transition-state theory on rev-vdW-DF2//r²SCAN+rVV10 run on Si(111) capped by a monolayer of Br, one on each topmost Si, etch step (*Si)2SiBr2 → the surface without it + SiBr2(g) (SiBr2 leaving; once the site has reacted with 1 HBr), A = 1.15 nm² per surface cell (remark: r2SCAN+rVV10 missed its lab check on barriers; includes the strain of a crowded layer; other bonds change too) finished: log10 of the barrier-crossing rate constant in s⁻¹ at 25 °C = 3.7, log10 of the barrier-crossing rate constant in s⁻¹ at 250 °C = 8.0, log10 of the barrier-crossing rate constant in s⁻¹ at 600 °C = 10.3
transition-state theory on HSE06-D3(BJ)//r²SCAN+rVV10 run on α-cristobalite SiO2(101) with 4.9 single silanols per nm², reaction O-HfBr3* + H2O → O-HfBr2(OH)* + HBr (co-reactant's ligand exchange; following O-H* + HfBr4 → O-HfBr3* + HBr; the grafted Hf is bonded to one O and one OH of the surface), 1.63 nm² cell (remark: r2SCAN+rVV10 missed its lab check on barriers; the products lie above the transition state) finished: log10 of the rate coefficient in s⁻¹ for crossing the barrier out of the adsorbed state at 400 °C = 7.0
transition-state theory on HSE06-D3(BJ)//r²SCAN+rVV10 with a ωB97M-V cluster correction run on H-covered Si0.5Ge0.5(001)-2×1, strained to the lattice of Si (−2.0%), reaction H* + H* → H2(g) (recombinative desorption) at neighbouring atoms of two dimers in one row (Si-H and Ge-H), 2.36 nm² cell (remark: r2SCAN+rVV10 missed its lab check on barriers; one random arrangement of the alloy) finished: log₁₀ of the first-order rate constant for barrier crossing at 400 °C, in s⁻¹ = -3.3, log₁₀ of the first-order rate constant for barrier crossing at 600 °C, in s⁻¹ = 0.8, log₁₀ of the first-order rate constant for barrier crossing at 800 °C, in s⁻¹ = 3.3, log₁₀ of the first-order rate constant for barrier crossing at 1000 °C, in s⁻¹ = 5.1